crystal, case, theory, remark, core-level C 1s binding-energy shift (relative to C bonded to 3 H and C in gaseous ZnEt2) [eV], initial-state part of the C 1s shift (relative to C bonded to 3 H and C in gaseous ZnEt2) [eV], final-state (screening) part of the C 1s shift (relative to C bonded to 3 H and C in gaseous ZnEt2) [eV]
β-Si3N4 (0001) surface without adsorbates, "C atom (in C2H5Zn; bonded to 3 H and C) of reacted ZnEt2 (split into C2H5Zn (on N and Si) and C2H5 (on Si)), at a coverage of 0.67/nm²", r2SCAN ΔSCF on r2SCAN+rVV10 geometries, "not checked against measurements; the surface is metastable, as it has a lower form; other products may be lower", -0.09, 1.13, -1.22